hexagonal GeSi (P-6m2), for T = 300 K | r²SCAN | intragranular κ_lat along the a axis (grain size 100 nm) 23 W/m-K | lattice thermal conductivity κL of an individual 100 nm crystallite along the b axis 23 W/m-K | intragrain lattice thermal conductivity along c for a grain size of 100 nm 16 W/m-K
Ag2HgSnS4 (Pmn21) | r²SCAN+rVV10 and r²SCAN | highest thickness-shear piezoelectric coupling K² 9.5 % | maximum e31,f of a clamped film 0.71 C m⁻² | max. energy harvesting FoM 4.1 GPa